DFT results

r²SCAN+rVV10 run on NbW3CN3 (P-6m2), Ta substituting for W, 1 in 9 finished: substitution energy E_sub = -1.97 eV
GGA-PBEsol run on Se4Sn3, bismuth on the tin site (site 1 of 2) in a sheet, substituted fraction x = 1/12 finished: substitution energy E_sub = 0.15 eV
vdW-DF-cx run on HfSe3TeTi (P21/m), antimony on the titanium site, substituted fraction x = 1/4 (remark: doubtful: it includes the strain energy of another functional's geometry) finished: substitution energy E_sub = 2.91 eV
PET-OMat-S (machine-learned potential) run on GeMn2Ti (Fm-3m), tantalum on the titanium site, substituted fraction x = 1/8 finished: substitution energy E_sub = 0.49 eV